Computed values

We ran a search for surface states (r²SCAN+rVV10) on Ga<sub>4</sub>GeSb<sub>2</sub>Te (I-42m) (remark: may differ on a face or cut of like energy; a narrow gap among heavy atoms, without spin-orbit coupling) and found that its computed reach of empty surface states into the gap is 0.00 eV, its computed reach of filled surface states into the gap is 0.00 eV and its computed part of the gap that surface states fill is 0.00 eV. We ran r²SCAN+rVV10 on the Hg<sub>8</sub>Zn<sub>3</sub>CoTe<sub>12</sub>(11-1) surface (P1) (remark: may be polar) and found that its surface energy is 0.40 J/m2. When FeAl<sub>15</sub>Sn<sub>8</sub>O<sub>32</sub> (P1) is calculated with r2SCAN, the density is 4.03 g/cm³, the energy above competing phases is 89 meV/atom and the cohesive energy is 5.74 eV/atom. When MgMnO<sub>3</sub> ilmenite (element: Mn) is calculated with r²SCAN+U+V, the mean U by linear response in r2SCAN is 6.92 eV and the mean V to the ligands by linear response in r2SCAN is 1.14 eV. We ran r2SCAN on Cd3BeTe4 (I-42m) and found that its energy of formation is -0.53 eV/atom. We ran r2SCAN on the Hf<sub>2</sub>NbC<sub>3</sub>(10-12) surface (P-3m1) and found that its surface energy is 1.69 J/m2. We ran r²SCAN+U on Mg<sub>30</sub>CoVO<sub>32</sub> (P4/mmm) and found that its density is 3.75 g/cm³ and its energy above competing phases is 18 meV/atom. We ran r²SCAN+rVV10 on Cd<sub>2</sub>ZnSe<sub>3</sub> (Cc) and found that its density is 5.56 g/cm³, its energy above competing phases is 5 meV/atom and its cohesive energy is 2.82 eV/atom. We ran r²SCAN0 on Y<sub>8</sub>ScAl<sub>7</sub>O<sub>24</sub> (P-1) and found that its density is 5.36 g/cm³ and its energy above competing phases is 20 meV/atom. When the Ti<sub>2</sub>Zn<sub>3</sub>(121) surface (P4/m) is calculated with r2SCAN, the adsorption energy of H by r2SCAN is -1.00 eV, the adsorption energy of S by r2SCAN is -2.89 eV and the adsorption energy of H less that of S by r2SCAN is 1.90 eV. We ran r2SCAN on ordered GaTe<sub>0.25</sub>Se<sub>0.75</sub> (P6<sub>3</sub>mc) and found that its net moment is 0.00 μB/atom. When the (100) surface of Pb15BiTe16 (Im-3m) is calculated with r2SCAN, the surface energy is 0.22 J/m2. We ran r²SCAN+U on Bi<sub>16</sub>CdNi<sub>7</sub>O<sub>48</sub> (C2/m) (remark: the magnetic order is undecided) and found that its net moment is 0.03 μB/atom. When Cu<sub>2</sub>CdSnTe<sub>3</sub>Se (Cm) is calculated with r2SCAN, the bulk modulus is 51 GPa. When barium zinc orthosilicate (BaZnSiO<sub>4</sub>) (P6<sub>3</sub>) is calculated with HSE06, the volume is 15.0 Å³/atom. When BaPd<sub>3</sub>Tl<sub>2</sub> (P6mm) is calculated with r2SCAN, the volume is 22.8 Å³/atom. We ran DD-RSH-CAM with spin-orbit coupling on ordered Mg<sub>0.5</sub>Cd<sub>0.5</sub>SnP<sub>2</sub> (I-4) and found that its computed excess of the least direct gap over the band gap by DD-RSH-CAM is 0.00 eV. We ran DD-RSH-CAM with spin-orbit coupling on grumiplucite (Bi<sub>2</sub>HgS<sub>4</sub>) and found that its computed excess of the least direct gap over the band gap by DD-RSH-CAM is 0.00 eV. When Mg<sub>6</sub>SeS<sub>5</sub> (C2/m) is calculated with HSE06, the computed least direct gap is 3.62 eV and the computed band gap with spin-orbit coupling is 3.47 eV. We ran r²SCAN+U on Cu<sub>15</sub>Mg<sub>8</sub>GeO<sub>32</sub> (C2/m) and found that its volume is 11.0 Å³/atom. We ran r2SCAN on eta-AuSn<sub>4</sub> (Ccce) and found that its energy of the cheapest swap of two unlike atoms is 0.82 eV. When fct iron platinum is calculated with r2SCAN, the density is 14.98 g/cm³, the energy above competing phases is -49 meV/atom, the cohesive energy is 5.51 eV/atom and the states at Fermi level is 0.62 per eV per atom. As measured, FePt (tetraferroplatinum, tetragonal, P4/mmm) has a density of 15.16 g/cm³. We ran r2SCAN on BaScO<sub>3</sub> (Pm-3m) and found that its volume is 14.6 Å³/atom. When the (11-2) surface of IrCu2 (C2/m) is calculated with the study of adsorption in BEEF-vdW (on RPBE's structures), the spread of the adsorption energy of H over BEEF-vdW's ensemble is 0.09 eV, the spread of the adsorption energy of CO over BEEF-vdW's ensemble is 0.14 eV and the spread of the adsorption energy of H less that of CO over BEEF-vdW's ensemble is 0.08 eV.